Within HSE06 hybrid DFT, P on In's site in zinc-blende InP [F-43m] (charge +1, spin 1/2, about C3v symmetry, nucleus: P with 1 P at 2.28 Å and 3 In at 2.62 to 2.66 Å, 3.98 Å from the atom with the most spin, mean of 3 alike) (remark: its structure isn't quite that of the measured centre; the isotropic part lacks core polarization) is found to have a smallest-magnitude principal value of the ³¹P hyperfine tensor of 63.6 MHz, a median-magnitude eigenvalue of A(³¹P) of 66.9 MHz and a ³¹P A-tensor principal component of greatest magnitude of 124 MHz.